Q: What does r2SCAN+rVV10 give for the band of the umbrella of CH3 bonded to C (mixed with the wag of CH2 bonded to C and N; 8 modes per cell) at the reacting site after the step O-H* + Hf(NEt2)4 → O-Hf(NEt2)3* + HNEt2 on (101)-oriented alpha-cristobalite SiO2 with 4.9 Q3 Si-OH surface sites per nm² (1.6 nm² cell) (remark: the product may have lower forms)?
A: The share of the named motion in the band is 61 %.